B2 nickel monoaluminide; r²SCAN; electrons per atom (filled shells, Ni 3d): 9.0; band centre from the Fermi level (filled shells, Ni 3d): -2.41 eV; electrons per atom (filled shells, Al 3p): 2.4; band centre from the Fermi level (filled shells, Al 3p): -4.59 eV
La6Mg23Bi (Fm-3m); r²SCAN; electrons per atom (filled shells, Bi 6p): 3.6; band centre from the Fermi level (filled shells, Bi 6p): -2.18 eV
Rb2NaGaO3 (C2/m); r²SCAN; electrons per atom (filled shells, Rb 4p): 5.9; band centre from the valence band top (filled shells, Rb 4p): -10.07 eV; electrons per atom (filled shells, Ga 4s): 0.6; band centre from the valence band top (filled shells, Ga 4s): -5.44 eV; electrons per atom (filled shells, Ga 4p): 0.8; band centre from the valence band top (filled shells, Ga 4p): -2.21 eV
SrPd3Sb (Imma); r²SCAN; electrons per atom (filled shells, Pd 4d): 9.5; band centre from the Fermi level (filled shells, Pd 4d): -2.80 eV; electrons per atom (filled shells, Sb 5s): 1.5; band centre from the Fermi level (filled shells, Sb 5s): -10.26 eV; electrons per atom (filled shells, Sb 5p): 3.7; band centre from the Fermi level (filled shells, Sb 5p): -3.48 eV
Y3Ru2Ge7 (Cmmm); r²SCAN; electrons per atom (filled shells, Ge 4p): 2.7; band centre from the Fermi level (filled shells, Ge 4p): -3.30 eV
CaSc4In5 (P4/mmm); r²SCAN; electrons per atom (filled shells, Sc 3d): 1.9; band centre from the Fermi level (filled shells, Sc 3d): -1.69 eV; electrons per atom (filled shells, In 5s): 1.3; band centre from the Fermi level (filled shells, In 5s): -5.95 eV; electrons per atom (filled shells, In 5p): 2.5; band centre from the Fermi level (filled shells, In 5p): -2.52 eV
AsP2BrO8 (C2/m); r²SCAN; electrons per atom (filled shells, Br 4p): 4.5; band centre from the valence band top (filled shells, Br 4p): -1.15 eV; electrons per atom (filled shells, O 2p): 4.8; band centre from the valence band top (filled shells, O 2p): -4.41 eV
C14H10Br2Cu2N4 (C2/c); r²SCAN+rVV10; electrons per atom (filled shells, H 1s): 0.6; band centre from the valence band top (filled shells, H 1s): -7.20 eV; electrons per atom (filled shells, Br 4p): 5.6; band centre from the valence band top (filled shells, Br 4p): -3.22 eV
ordered Sr1.5Ca0.5PaN3 (C2/m); r²SCAN; electrons per atom (filled shells, Pa 6d): 2.2; band centre from the valence band top (filled shells, Pa 6d): -2.45 eV; electrons per atom (filled shells, Pa 5f): 1.6; band centre from the valence band top (filled shells, Pa 5f): -1.28 eV; electrons per atom (filled shells, N 2p): 4.3; band centre from the valence band top (filled shells, N 2p): -1.54 eV
Au2GaBi (R-3m); r²SCAN; electrons per atom (filled shells, Au 5d): 9.6; band centre from the Fermi level (filled shells, Au 5d): -4.88 eV; electrons per atom (filled shells, Ga 4s): 1.5; band centre from the Fermi level (filled shells, Ga 4s): -6.32 eV; electrons per atom (filled shells, Ga 4p): 2.2; band centre from the Fermi level (filled shells, Ga 4p): -4.01 eV
Pb3CdF8 (Pm-3m); r²SCAN; electrons per atom (filled shells, Pb 6s): 1.9; band centre from the valence band top (filled shells, Pb 6s): -4.30 eV; electrons per atom (filled shells, Pb 6p): 0.7; band centre from the valence band top (filled shells, Pb 6p): -3.29 eV; electrons per atom (filled shells, Cd 4d): 10; band centre from the valence band top (filled shells, Cd 4d): -5.97 eV
ScHfRhGa (P4mm); r²SCAN; electrons per atom (filled shells, Sc 3d): 1.8; band centre from the Fermi level (filled shells, Sc 3d): -2.38 eV; electrons per atom (filled shells, Hf 5d): 3.0; band centre from the Fermi level (filled shells, Hf 5d): -2.90 eV; electrons per atom (filled shells, Rh 4d): 8.3; band centre from the Fermi level (filled shells, Rh 4d): -3.16 eV